| compound | space group | case | functional | density of states within about 0.4 eV of the Fermi energy [states/eV per atom] |
|---|---|---|---|---|
| Nb2Te | No. 12 | S replacing Te (site 2 of 2), 1 in 12 | DFT (r2SCAN) | 0.579 |
| AuNi5Se8 | No. 216 | - | DFT (r2SCAN) | 0.595 |
| Y5ZrSb6 | No. 12 | - | hybrid DFT (HSE06) | 0.236 |
| CaMgLaAg | No. 99 | Li replacing Mg, 1 in 8 | DFT-PBEsol | 0.863 |